DFT results

ωB97M-V//r2SCAN+rVV10 gives SiMe2(NMe2)2 adsorbed on amorphous SiO2 with 4.1 OH per nm² (coverage 0.69 per nm², intact) (remark: the same calculation in r2SCAN+rVV10 missed its lab check; one small patch, and a learned potential made the glass; the surface is metastable, as it has a lower form) an adsorption energy E_ads (negative = exothermic) of -1.22 eV.